- orthorhombic tridymite (silica) (C222$_{1}$, #20), neutral O monovacancy (VO) (site 3 of 3), supercell of 36 atoms: DFT (PBE) average displacement of first-nearest-neighbor atoms away from the defect site -0.305 Å, maximum host-atom displacement Δr$_{max}$ 0.698 Å
- MoN (P63/mmc), neutral N vacancy, 32-atom cell: DFT (PBEsol) average displacement of first-nearest-neighbor atoms away from the defect site 0.000 Å, maximum host-atom displacement Δr$_{max}$ 0.058 Å
- orthorhombic osmium diboride, neutral B monovacancy (VB), supercell of 24 atoms: r2SCAN meta-GGA average displacement of first-nearest-neighbor atoms away from the defect site -0.072 Å, maximum host-atom displacement Δr$_{max}$ 0.090 Å
- CdZnSeTe (Cm), neutral Cd-on-Te antisite (site 2 of 3), 24-atom cell: r2SCAN meta-GGA average displacement of first-nearest-neighbor atoms away from the defect site -0.063 Å, maximum host-atom displacement Δr$_{max}$ 0.826 Å
- ordered TiSi$_{0.5}$Ge$_{0.5}$ (Pmmm, #47), neutral Ti-on-Si antisite (TiSi), (100) biaxial strain ε = -1.2% (indexed on the ordered crystal's axes), 32 atoms per cell: DFT (PBE) average displacement of first-nearest-neighbor atoms away from the defect site -0.005 Å, maximum host-atom displacement Δr$_{max}$ 0.169 Å
- lithium cuprate (Immm, #71), neutral O monovacancy (VO), supercell of 25 atoms: DFT (PBE) average displacement of first-nearest-neighbor atoms away from the defect site 0.059 Å, maximum host-atom displacement Δr$_{max}$ 0.227 Å
- yttrium hafnate (C2/m, #12), neutral Hf monovacancy (VHf), supercell of 33 atoms: DFT (PBEsol) average displacement of first-nearest-neighbor atoms away from the defect site 0.318 Å, maximum host-atom displacement Δr$_{max}$ 0.903 Å
- ZnBaBO$_{3}$F (P$\bar{6}$, #174), neutral B monovacancy (VB), supercell of 28 atoms: DFT (PBE) average displacement of first-nearest-neighbor atoms away from the defect site -0.192 Å, maximum host-atom displacement Δr$_{max}$ 1.213 Å
- ordered ScGa$_{0.5}$Al$_{0.5}$O$_{3}$ (R3, #146), neutral Sc monovacancy (VSc) (site 2 of 2), supercell of 40 atoms: r2SCAN meta-GGA average displacement of first-nearest-neighbor atoms away from the defect site 0.149 Å, maximum host-atom displacement Δr$_{max}$ 0.202 Å
- moncheite (platinum ditelluride), neutral Pt monovacancy (VPt), supercell of 27 atoms: PBE+D3(BJ) average displacement of first-nearest-neighbor atoms away from the defect site 0.083 Å, maximum host-atom displacement Δr$_{max}$ 0.085 Å
- Pb$_{3}$MgO$_{4}$ (P4mm, #99), neutral Pb monovacancy (VPb) (site 1 of 3), supercell of 32 atoms: rev-vdW-DF2 average displacement of first-nearest-neighbor atoms away from the defect site 0.190 Å, maximum host-atom displacement Δr$_{max}$ 0.193 Å
- ordered Si$_{0.5}$Ge$_{0.5}$ (P1, #1), neutral Si-on-Ge antisite (SiGe) (site 1 of 5), supercell of 30 atoms: DFT (PBEsol) average displacement of first-nearest-neighbor atoms away from the defect site -0.040 Å, maximum host-atom displacement Δr$_{max}$ 0.042 Å
- B11 TiAu (P4/nmm), neutral Ti-on-Au antisite, 32-atom cell: DFT (PBE) average displacement of first-nearest-neighbor atoms away from the defect site -0.011 Å, maximum host-atom displacement Δr$_{max}$ 0.073 Å
- YInV2O8 (I-4), neutral O vacancy (3-fold site), 24-atom cell: r2SCAN meta-GGA average displacement of first-nearest-neighbor atoms away from the defect site 0.021 Å, maximum host-atom displacement Δr$_{max}$ 0.460 Å
- NiAl (R-3m), neutral Ni-on-Al antisite, under +1.6% of biaxial strain in the (0001) plane ({111} on the underlying cubic axes), 32-atom cell: DFT (PBE) average displacement of first-nearest-neighbor atoms away from the defect site -0.043 Å, maximum host-atom displacement Δr$_{max}$ 0.104 Å
- Si$_{2}$CGe (P3m1, #156), neutral Si-on-Ge antisite (SiGe) (site 1 of 3), supercell of 36 atoms: DFT (PBE) average displacement of first-nearest-neighbor atoms away from the defect site -0.038 Å, maximum host-atom displacement Δr$_{max}$ 0.042 Å
- GaInNAs (R3m, #160), neutral In-on-As antisite (InAs), supercell of 28 atoms: DFT (PBE) average displacement of first-nearest-neighbor atoms away from the defect site 0.117 Å, maximum host-atom displacement Δr$_{max}$ 0.201 Å
- rhombohedral GaVC₂ (No. 160), neutral Ga vacancy, 28-atom supercell: DFT (PBEsol) average displacement of first-nearest-neighbor atoms away from the defect site 0.110 Å, maximum host-atom displacement Δr$_{max}$ 0.171 Å
- ScHfFe4 (F-43m), neutral Fe vacancy, 24-atom cell: DFT (PBEsol) average displacement of first-nearest-neighbor atoms away from the defect site -0.006 Å, maximum host-atom displacement Δr$_{max}$ 0.041 Å
- cubic strontium titanate (Pm$\bar{3}$m, #221), neutral Ti monovacancy (VTi), supercell of 35 atoms: DFT (PBEsol) average displacement of first-nearest-neighbor atoms away from the defect site 0.117 Å, maximum host-atom displacement Δr$_{max}$ 0.177 Å
- SnZrBa$_{2}$O$_{6}$ (Fm$\bar{3}$m, #225), neutral Zr-on-Ba antisite (ZrBa), supercell of 40 atoms: DFT (PBEsol) average displacement of first-nearest-neighbor atoms away from the defect site -0.051 Å, maximum host-atom displacement Δr$_{max}$ 0.523 Å
- CSi$_{5}$ (P$\bar{6}$m2, #187), neutral Si-on-C antisite (SiC), supercell of 36 atoms: r2SCAN meta-GGA average displacement of first-nearest-neighbor atoms away from the defect site 0.301 Å, maximum host-atom displacement Δr$_{max}$ 0.318 Å
- zinc silicon nitride (R3m, #160), neutral Zn-on-Si antisite (ZnSi), (0001) biaxial strain ε = -1.2% (indexed on the ordered crystal's axes), 28 atoms per cell: DFT (PBEsol) average displacement of first-nearest-neighbor atoms away from the defect site 0.219 Å, maximum host-atom displacement Δr$_{max}$ 0.223 Å
- ordered Hf$_{0.5}$Ti$_{0.5}$Si$_{2}$ (P$\bar{1}$, #2), neutral Si monovacancy (VSi) (next to 2 Hf, 2 Si and 4 Ti), supercell of 36 atoms: DFT (PBEsol) average displacement of first-nearest-neighbor atoms away from the defect site -0.060 Å, maximum host-atom displacement Δr$_{max}$ 0.436 Å
- In6P3As2Sb (P1), neutral P-on-As antisite (site 2 of 2), 24-atom cell: DFT (PBEsol) average displacement of first-nearest-neighbor atoms away from the defect site -0.056 Å, maximum host-atom displacement Δr$_{max}$ 0.072 Å
- K3Cl2Br (P-6m2), neutral K vacancy (next to 6 Cl), 24-atom cell: DFT (PBE) average displacement of first-nearest-neighbor atoms away from the defect site 0.190 Å, maximum host-atom displacement Δr$_{max}$ 0.459 Å
- ordered Ge$_{0.25}$Si$_{0.75}$O$_{2}$ (Cmmm, #65), neutral O monovacancy (VO) (site 2 of 3), supercell of 24 atoms: DFT (PBEsol) average displacement of first-nearest-neighbor atoms away from the defect site -0.065 Å, maximum host-atom displacement Δr$_{max}$ 0.421 Å
- AgAuO (Cmme), neutral Ag-on-Au antisite, 24-atom cell: DFT (PBEsol) average displacement of first-nearest-neighbor atoms away from the defect site 0.041 Å, maximum host-atom displacement Δr$_{max}$ 0.042 Å
- NiFeN (P4/mmm, #123), neutral Fe-on-Ni antisite (FeNi), supercell of 24 atoms: DFT (PBE) average displacement of first-nearest-neighbor atoms away from the defect site 0.005 Å, maximum host-atom displacement Δr$_{max}$ 0.033 Å
- NbTi$_{3}$C$_{2}$ (Imm2, #44), neutral Nb monovacancy (VNb), supercell of 24 atoms: r2SCAN meta-GGA average displacement of first-nearest-neighbor atoms away from the defect site 0.042 Å, maximum host-atom displacement Δr$_{max}$ 0.098 Å
- Al$_{3}$N$_{2}$P (P3m1, #156), neutral P-on-Al antisite (PAl) (next to 3 N), supercell of 24 atoms: DFT (PBE) average displacement of first-nearest-neighbor atoms away from the defect site 0.127 Å, maximum host-atom displacement Δr$_{max}$ 0.462 Å
- ordered Hf$_{0.75}$Ti$_{0.25}$O$_{2}$ (C222, #21), neutral O monovacancy (VO) (site 2 of 3), supercell of 36 atoms: DFT (PBE) average displacement of first-nearest-neighbor atoms away from the defect site -0.017 Å, maximum host-atom displacement Δr$_{max}$ 0.072 Å